Computed values

1. low-density SiO<sub>2</sub> glass, one NH3 molecule, most stable site in a single supercell, center 2.39 Å from the nearest unperturbed host atom, shortest guest–host distance d(N–Si) = 1.98 Å: PBE0-D3(BJ) on r2SCAN+rVV10 geometries (remark: not checked against measurements; the glass is a bond-switching model) solution energy (relative to the free gas, negative if bound) -0.82 eV